Calculated properties

When the gas-phase dissociative electron attachment e⁻ + SiMe(OEt) → SiMe⁻ + OEt is calculated with ωB97M-V//ωB97X-D3(BJ) (remark: not checked against measurements; a structure keeps a stray imaginary mode), the 0 K thermochemical threshold energy is 4.01 eV.

When Hf on the Al site in corundum (aluminum oxide) is calculated with r2SCAN with HSE06 band edges (remark: such peaks were too low in GaN; this method missed its lab check on levels), the peak emission energy Eem for hole capture at charge 0 (if radiative) is 5.71 eV.